Calculations on the (10-10) surface plane of titanium palladium germanide (TiPdGe) (space group P-62m, hexagonal) (7.6 Å thick film) with DFT (r2SCAN) yield an average nearest-neighbor distance of 2.546 angstrom, a separation of the film's two opposite outermost atomic planes of 6.146 angstrom and a shortest interatomic contact of 2.452 angstrom.
Calculations on an isolated sheet of ordered SnS1.5Se0.5 (space group Pmc21, orthorhombic) (2-layer-thick film) with PBE+D3(BJ) yield an average nearest-neighbor distance of 2.606 angstrom, a thickness between the outermost atoms of 9.061 angstrom and a mean layer spacing of 5.945 angstrom.